First-principles data

RbTiBr3 (space group P63/mmc), -2.4% biaxial strain in the (11-20) plane / r²SCAN (remark: doubtful) / spin polarization around the Fermi energy 78.04 %
TmCuGe (space group P63mc), +1.2% [11-20] uniaxial strain / GGA-PBEsol / spin polarization around the Fermi energy -85.27 % / largest atomic spin magnetic moment 1.458 μB / uniaxial normal stress (compression negative) 1.540 GPa
MnFe6Ge (space group P-6m2), +2.4% uniaxial strain along [11-20] / r²SCAN / spin polarization around the Fermi energy -45.05 % / largest atomic spin magnetic moment 3.361 μB / energy relative to the unstrained structure -69.15 meV/atom / uniaxial normal stress (compression negative) -4.658 GPa
Rb2CuNiCl6 (space group P-3m1) / r²SCAN (remark: doubtful) / spin polarization around the Fermi energy -99.99 %
Co2Cu5Ni5 (space group C2/m), (001) biaxial strain, ε = -0.75% / r²SCAN / spin polarization around the Fermi energy -60.21 % / largest atomic spin magnetic moment 2.043 μB / energy relative to the unstrained structure 0.899 meV/atom / mean biaxial stress (tension positive) -1.813 GPa
Sc2Ni9Ga (space group P4/mmm), +2.4% equibiaxial strain in (001), other strain components zero / GGA-PBEsol (remark: doubtful) / spin polarization around the Fermi energy -23.28 %
AgTlVF6 (space group F-43m) / GGA-PBEsol / spin polarization around the Fermi energy 100 % / largest atomic spin magnetic moment 0.967 μB
AgNi2VS4 (space group P-42m) / WC / spin polarization around the Fermi energy -52.54 % / largest atomic spin magnetic moment 0.535 μB